Computed values

- V2RhSi2 (P4/mbm), on the lattice of Ti2RhSi2: r2SCAN meta-GGA net magnetization 0.6 μB/atom
- Sc3VO4Br4 (Fmm2), at 1.5 GPa: vdW-DF net magnetization 0.2 μB/atom
- FrRuCl₄F₂ (P1̄): PBEsol+SOC (remark: not the ground state) net magnetization 0.4 μB/atom
- Mg₃Sc₄Rh (P4/mmm): BEEF-vdW (remark: doubtful) net magnetization 0.0 μB/atom
- VMnIrNi (Pmmm), -1% axial strain in the [100] direction: DFT (PBEsol) (remark: doubtful) net magnetization 0.3 μB/atom
- LiMnCl₆ (C2/m): HSE06 hybrid DFT net magnetization 0.2 μB/atom
- NbMnPt₂ (I4/mmm): HSE06 hybrid DFT (remark: not the ground state) net magnetization 0.9 μB/atom
- Zr₂Hf₂CoIrSi₄ (C222): HSE12s net magnetization 0.2 μB/atom
- VPd2Al (Fm-3m), on the lattice of VNi2Al: r2SCAN meta-GGA net magnetization 0.5 μB/atom
- Mn₅Si (R32): TM net magnetization 0.5 μB/atom
- SrMnCuP₂ (I4̄m2): DFT (PBEsol) (remark: not the ground state) net magnetization 0.6 μB/atom
- CuNiCo4 (F-43m), on the lattice of TiNiCo4: DFT-LDA net magnetization 1.2 μB/atom